Simulation summary

When scandium niobium germanide (ScNbGe) [I4/mmm, No. 139] is calculated with r2SCAN+SOC, the DOS within ~0.2 eV of E_F is 0.976 states/eV per atom.
We ran DFT-r2SCAN on a (010) slab of barium tin telluride (BaSn2Te3) [C2/c, No. 15] (9.9 Å film) and found that its conduction band minimum below the vacuum level is 3.3 eV.
When Cd on the Ti site in TiPd2 intermetallic [I4/mmm, No. 139] (1 in 9) is calculated with DFT-HSE06, the DOS within ~0.4 eV of E_F is 0.453 states/eV per atom.
When AlAsGa3NP2 [Pm, No. 6] is calculated with vdW-DF-C09 (remark: doubtful: it includes the strain energy of another functional's geometry), the ΔE_mix vs. Pm Ga3AlP3As and Pm Ga3AlN3As is 103.3 meV atom⁻¹.